First-principles data

Within PBEsol, Ta2NbC2 [C2/c] is found to have a heat of formation of -0.65 eV/atom.
Y3CuO6 [P-1] was studied in BLYP (remark: doubtful: it includes the strain energy of another functional's geometry), where its heat of formation equals -2.93 eV/atom.
GaAl4P2N3 [C2] was studied in LDA (remark: doubtful: it includes the strain energy of another functional's geometry), where its heat of formation equals -0.98 eV/atom.
Within r2SCAN, HfZr3Ga4 [Cm] is found to have a heat of formation of -0.70 eV/atom.
TaPt [P4/nmm] was studied in PET-OMat-S (machine-learned potential), where its heat of formation equals -0.62 eV/atom.
Ti5TaSb2 [P-4m2] was studied in r2SCAN, where its heat of formation equals -0.38 eV/atom.
Within r2SCAN, Sc3HfAl8 [P3m1] is found to have a heat of formation of -0.53 eV/atom.
NaCaHgSb [F-43m] was studied in r2SCAN, where its heat of formation equals -0.74 eV/atom.
CsAgAlF6 [C2] was studied in SOGGA, where its heat of formation equals -2.53 eV/atom.
Within LDA, CaTlO6I [P312] (remark: doubtful: it includes the strain energy of another functional's geometry) is found to have a heat of formation of -1.51 eV/atom.
ScNb2Mg [P4/mmm] was studied in HSE06, where its heat of formation equals 0.24 eV/atom.
LuAlTa2O8 [Imm2] was studied in r2SCAN+D3(BJ), where its heat of formation equals -3.28 eV/atom.